formula & space group & system & method & result \\
\hline
ZnMnGa4S8 (zinc manganese gallium sulfide) & C2 & at 600 K & r²SCAN & median mean free path Λ of thermal energy carriers 58 nm; median speed of heat-carrying phonons 2.7 km s⁻¹; median τ_ph (heat carriers) 21 ps \\
Yb2CuGe4O12 & P-1 & at 600 K & r²SCAN & 50% quantile of the κ_L-weighted phonon frequency distribution for a 100 nm grain size 60 cm⁻¹; 90% quantile of the κ_L-weighted phonon frequency distribution for a 100 nm grain size 255 cm⁻¹ \\